Simulation summary

Compound & Space group & Case & Method & Remark & Result \\
\hline
*Ni(CH₂CHCH₂) → *Ni(CH₂CHCH) + *H over Ni(111) & - & - & optB88-vdW//rev-vdW-DF2 & this method puts whole depositions too far uphill & reaction energy (each species adsorbed separately) 0.13 eV \\
α-Al2O3 & R-3c & Ga on Al's site next to a vacancy of O, charge +1, spin 1/2, about C1 symmetry, nucleus: Ga with 5 O at 1.90 to 2.06 Å, part of the defect and with the most spin & DD-PBE0 on HSE06 geometries & this charge is never the stable one; the isotropic part lacks core polarization & isotropic ⁶⁹Ga hyperfine coupling a 1280 MHz; axial ⁶⁹Ga hyperfine coupling b (A∥ = a + 2b) 57.1 MHz \\